Calculations on AlPtSe4 [P2/m] with r²SCAN+rVV10 yield a volume-normalised absorption cross-section of a small spherical particle in water over 400–700 nm of 15 μm²/μm³ and a volume-normalised absorption cross-section of a small spherical particle in water over 700–1350 nm of 4.8 μm²/μm³. With r2SCAN, we obtain for SrCuZn2 [R-3m] a volume-normalised absorption cross-section of a small spherical particle in water over 400–700 nm of 42 μm²/μm³ and a volume-normalised absorption cross-section of a small spherical particle in water over 700–1350 nm of 4.9 μm²/μm³. Calculations on La6P2S3Te [C2/m] with r²SCAN+rVV10 yield a volume-normalised absorption cross-section of a small spherical particle in water over 400–700 nm of 11 μm²/μm³ and a volume-normalised absorption cross-section of a small spherical particle in water over 700–1350 nm of 28 μm²/μm³. Calculations on La2Pd2Zn15 [R-3m] with r2SCAN yield a volume-normalised absorption cross-section of a small spherical particle in water over 400–700 nm of 17 μm²/μm³ and a volume-normalised absorption cross-section of a small spherical particle in water over 700–1350 nm of 3.7 μm²/μm³. Calculations on AlBaCaMg [F-43m] with r2SCAN yield a volume-normalised absorption cross-section of a small spherical particle in water over 400–700 nm of 27 μm²/μm³ and a volume-normalised absorption cross-section of a small spherical particle in water over 700–1350 nm of 7.0 μm²/μm³. Calculations on Cu4Ge3Sr2Zn [P-4m2] with r2SCAN yield a volume-normalised absorption cross-section of a small spherical particle in water over 400–700 nm of 29 μm²/μm³ and a volume-normalised absorption cross-section of a small spherical particle in water over 700–1350 nm of 5.5 μm²/μm³. With r2SCAN, we obtain for Mg2Pd2ScZn2 [C2/m] a volume-normalised absorption cross-section of a small spherical particle in water over 400–700 nm of 19 μm²/μm³ and a volume-normalised absorption cross-section of a small spherical particle in water over 700–1350 nm of 4.5 μm²/μm³. Calculations on C2Hf4O [C2/m] with r2SCAN yield a volume-normalised absorption cross-section of a small spherical particle in water over 400–700 nm of 16 μm²/μm³ and a volume-normalised absorption cross-section of a small spherical particle in water over 700–1350 nm of 6.3 μm²/μm³. Calculations on Ca2IrPdN [P4/mmm] with r2SCAN yield a volume-normalised absorption cross-section of a small spherical particle in water over 400–700 nm of 27 μm²/μm³ and a volume-normalised absorption cross-section of a small spherical particle in water over 700–1350 nm of 6.0 μm²/μm³. With r2SCAN, we obtain for Pt5Zn6 [Immm] a volume-normalised absorption cross-section of a small spherical particle in water over 400–700 nm of 21 μm²/μm³ and a volume-normalised absorption cross-section of a small spherical particle in water over 700–1350 nm of 4.3 μm²/μm³. Calculations on CoGa2Ru [P4/mmm] with r2SCAN yield a volume-normalised absorption cross-section of a small spherical particle in water over 400–700 nm of 19 μm²/μm³ and a volume-normalised absorption cross-section of a small spherical particle in water over 700–1350 nm of 6.2 μm²/μm³. Calculations on Au3Sr2 [Cmcm] with r2SCAN yield a volume-normalised absorption cross-section of a small spherical particle in water over 400–700 nm of 26 μm²/μm³ and a volume-normalised absorption cross-section of a small spherical particle in water over 700–1350 nm of 12 μm²/μm³. Calculations on CaIrSnZn [Cmc21] with r2SCAN yield a volume-normalised absorption cross-section of a small spherical particle in water over 400–700 nm of 22 μm²/μm³ and a volume-normalised absorption cross-section of a small spherical particle in water over 700–1350 nm of 5.3 μm²/μm³. With r2SCAN, we obtain for TiCoIn [P-62m] a volume-normalised absorption cross-section of a small spherical particle in water over 400–700 nm of 12 μm²/μm³ and a volume-normalised absorption cross-section of a small spherical particle in water over 700–1350 nm of 3.0 μm²/μm³. With r2SCAN, we obtain for Ge3RuY3 [C2/m] a volume-normalised absorption cross-section of a small spherical particle in water over 400–700 nm of 13 μm²/μm³ and a volume-normalised absorption cross-section of a small spherical particle in water over 700–1350 nm of 7.2 μm²/μm³. Calculations on Ca2AgAu3Al4 [P-4m2] with r2SCAN yield a volume-normalised absorption cross-section of a small spherical particle in water over 400–700 nm of 26 μm²/μm³ and a volume-normalised absorption cross-section of a small spherical particle in water over 700–1350 nm of 4.1 μm²/μm³. With r2SCAN, we obtain for CaCu6As4 [I4/mmm] a volume-normalised absorption cross-section of a small spherical particle in water over 400–700 nm of 17 μm²/μm³ and a volume-normalised absorption cross-section of a small spherical particle in water over 700–1350 nm of 11 μm²/μm³. With r²SCAN+rVV10, we obtain for AuHg2InS4 [I-42m] a volume-normalised absorption cross-section of a small spherical particle in water over 400–700 nm of 9.5 μm²/μm³ and a volume-normalised absorption cross-section of a small spherical particle in water over 700–1350 nm of 3.2 μm²/μm³. Calculations on FePt2Zr5 [Pbam] with r2SCAN yield a volume-normalised absorption cross-section of a small spherical particle in water over 400–700 nm of 13 μm²/μm³ and a volume-normalised absorption cross-section of a small spherical particle in water over 700–1350 nm of 4.7 μm²/μm³. With r2SCAN, we obtain for In4Rh2Y3 [P-6] a volume-normalised absorption cross-section of a small spherical particle in water over 400–700 nm of 15 μm²/μm³ and a volume-normalised absorption cross-section of a small spherical particle in water over 700–1350 nm of 5.9 μm²/μm³. Calculations on Al8Ga2Pt [C2/m] with r2SCAN yield a volume-normalised absorption cross-section of a small spherical particle in water over 400–700 nm of 7.0 μm²/μm³ and a volume-normalised absorption cross-section of a small spherical particle in water over 700–1350 nm of 2.1 μm²/μm³. With r2SCAN, we obtain for CuRh6Zn5 [Immm] a volume-normalised absorption cross-section of a small spherical particle in water over 400–700 nm of 20 μm²/μm³ and a volume-normalised absorption cross-section of a small spherical particle in water over 700–1350 nm of 5.8 μm²/μm³. With r2SCAN, we obtain for Ag2LaSn2 [C2/m] a volume-normalised absorption cross-section of a small spherical particle in water over 400–700 nm of 15 μm²/μm³ and a volume-normalised absorption cross-section of a small spherical particle in water over 700–1350 nm of 5.2 μm²/μm³. With r2SCAN, we obtain for Rh2PdIn4 [I4/mmm] a volume-normalised absorption cross-section of a small spherical particle in water over 400–700 nm of 23 μm²/μm³ and a volume-normalised absorption cross-section of a small spherical particle in water over 700–1350 nm of 8.2 μm²/μm³.